{"formula": "FePdPt2Ni4", "sg": "P-4m2", "case": "at 3 GPa", "xc": "r2SCAN meta-GGA", "calculated E_gap [eV]": 0.0}
{"formula": "ordered GaSb0.5As0.5", "sg": "P-6m2", "xc": "BEEF-vdW", "formation energy [eV per atom]": 0.0}
{"formula": "C4H6N2Te2Ge", "sg": "Pmmn", "xc": "rVV10", "remark": "without LO-TO splitting", "highest-frequency Γ mode without LO–TO splitting [cm⁻¹]": 3074}
{"formula": "PdAu6Ga", "sg": "I4/mmm", "xc": "OFR2", "cell volume per atom [Å³ per atom]": 17}